Calculated properties

Crystal	Case	Theory	Remark	TS energy shift, covered minus clean surface, gas-referenced [eV]
reaction Cu(dmap)2* → Cu(CH3N(CH3)CH2CH(CH2)O)(dmap)* + H* on Al-terminated θ-CuAl2(001) precovered with 21.9 Cu per nm²	1.83 nm² cell, dmap: 1-dimethylamino-2-propoxide	r2SCAN+rVV10//rev-vdW-DF2	the same calculation in rev-vdW-DF2 missed its lab check on clean surfaces' barriers; the layer has a lower arrangement that the search missed; the barrier may be far too high, as the path may not begin at the reactant's lowest pose; the surface itself rearranges; the layer rearranges into a lower form than its reference; the layer is metastable; it binds differently on the clean surface	0.28
the reaction RhH(PF3)4* → RhH(PF3)3* + PF3* on Rh(111) precovered with 5.1 P per nm²	1.57 nm² cell	RPBE//rev-vdW-DF2	it binds differently on the clean surface; the clean surface's cell may differ in width; the clean surface's value is doubtful	0.07
reaction CpH* → (Cp)* + H* on Al/Ni-terminated NiAl(110) precovered with 6.4 Al(CH3) per nm²	0.94 nm² of surface per periodic cell	rev-vdW-DF2	this method missed its lab check on clean surfaces' barriers; the layer rearranges into a higher form than its reference, and a lower one may exist; it binds differently on the clean surface	2.11
the reaction MoO2Br2* → MoO2Br* + Br* on Mo(110) precovered with 23.2 B per nm²	1.12 nm² cell	rev-vdW-DF2	this method missed its lab check on clean surfaces' barriers; it binds differently on the clean surface	4.88